* Cl<sub>2</sub>Cu<sub>3</sub>O<sub>2</sub> (space group P-1): r2SCAN+rVV10 electron mass (at 9° from [1−1−1]) 1.5 m_e, electron mass (at 14° from [110]) 2.0 m_e, electron mass (at 5° from [101]) 3.3 m_e
* AlIrLaZn<sub>2</sub> (space group Imm2): r²SCAN mean Bader basin volume (La) 21.6 Å³, mean Bader basin volume (Ir) 28.8 Å³, mean Bader basin volume (Zn) 17.6 Å³, mean Bader basin volume (Al) 10.9 Å³
* Br<sub>6</sub>CsLaMg (space group P-31c): r2SCAN+rVV10 electrons per atom (filled shells, Cs 5p) 6.0, band centre from the valence band top (filled shells, Cs 5p) -6.15 eV, electrons per atom (filled shells, La 5d) 1.6, electrons per atom (filled shells, La 4f) 0.2, band centre from the valence band top (filled shells, La 4f) -0.44 eV, electrons per atom (filled shells, Br 4p) 5.6
* As<sub>4</sub>Hf<sub>2</sub>Pd<sub>4</sub>Zr (space group Pm): r²SCAN bulk modulus 135 GPa
* LaMgNiZn<sub>2</sub> (space group Imm2): r²SCAN energy of formation -0.27 eV/atom
* Ag<sub>6</sub>GaInSr<sub>2</sub> (space group C2/m): r²SCAN resistivity times mean free path along worst axis 28.3 ×10⁻¹⁶ Ω m²
* Cr8Mn (space group I4/mmm): r²SCAN nearest neighbours (Cr–Cr) 2.56 Å, nearest neighbours (Cr–Mn) 2.58 Å
* TiMnGa2 (space group P4/mmm): r²SCAN quadrupole coupling size (Mn) 33.1 MHz, highest NQR line (Mn) 9.92 MHz, field gradient Vzz (Ga) -6.44 ×10²¹ V/m², field gradient's asymmetry (Ga) 0.00, quadrupole coupling size (Ga) 26.6 MHz, highest NQR line (Ga) 13.3 MHz